Computed values

compound & symmetry & system & functional & remark & E_f [eV atom⁻¹] & measured \\
\hline
triclinic Ba₄SiGe₃O₁₂ & P1, triclinic & - & GGA-PBEsol & - & -2.51 & - \\
gamma-brass Ag₅Zn₈ & - & - & PET-MAD-S 1.6 (machine-learned potential) & - & -0.04 & formation enthalpy = -103 kJ/mol (298 K) \\
trigonal zinc manganese telluride (ZnMnTe₂) & P312, trigonal & - & DFT-LDA & not the ground state; doubtful: it includes the strain energy of another functional's geometry & 0.12 & - \\
PdPtBrCl₃ & - & freestanding sheet & GGA-PBEsol & - & -0.44 & - \\
β-indium monoselenide & - & - & PBE+D3 & doubtful: it includes the strain energy of another functional's geometry & -0.57 & InSe (phase not stated): formation enthalpy = -28 kcal/mol (298 K) \\
rhombohedral ordered In₀.₅Ga₀.₅S & R3m, rhombohedral & - & rev-vdW-DF2 & - & -0.64 & - \\
rhombohedral SnCdSeTe & R3m, rhombohedral & - & PET-OMat-S (machine-learned potential) & - & -0.37 & - \\
rhombohedral magnesium indium aluminum oxide (MgInAlO₄) & R3m, rhombohedral & - & MACE-MPA-0 (machine-learned potential) & - & -2.55 & - \\
monoclinic Hf₃Zr₂S₉Se & Cm, monoclinic & - & DFT-LDA & doubtful: it includes the strain energy of another functional's geometry & -1.76 & - \\
monoclinic hafnium titanium tin sulfide (Hf₂TiSnS₈) & Cm, monoclinic & - & r²SCAN & doubtful: it includes the strain energy of another functional's geometry & -1.37 & - \\
monoclinic titanium vanadium telluride (TiVTe₄) & P2/m, monoclinic & freestanding sheet, 1 layer & MACE-MPA-0 (machine-learned potential) & doubtful: it includes the strain energy of another functional's geometry & -0.53 & - \\
LaCuOSe & P4/nmm & - & GGA-PBEsol & - & -2.07 & - \\